Simulation summary

DFT-LDA run on Au3Ag4 [Immm] (remark: doubtful: it includes the strain energy of another functional's geometry) finished: E_f = -0.02 eV/atom
HSE06 hybrid DFT run on AuSn3Sb(001) surface [P21/c], 12.0 Å thick finished: work function φ = 4.08 eV